| Crystal | Case | Method | Remark | Result |
|---|---|---|---|---|
| wurtzite AlN with In on 16.7% of the cation sites | (0001) film at +3% biaxial strain, one quasi-random Al40In8N48 cell, uniform polarization reversal through the layered hexagonal structure | DFT (PBEsol) | not checked against measurements | ferroelectric switching barrier 273.3 meV per formula unit; energy difference between the reversed and initial states at fixed dopant positions 0.0 meV per formula unit; spontaneous polarization Ps (half the switched charge along c) 116.1 μC cm⁻² |
| nickel interstitial in amorphous CaMgSi2O6 | in the +2 charge state, mean over the most stable site of each cell | DFT (r2SCAN) | this method missed its lab check; a learned potential made the glass | shortest Ni–X distance (X = any atom) 1.98 angstrom |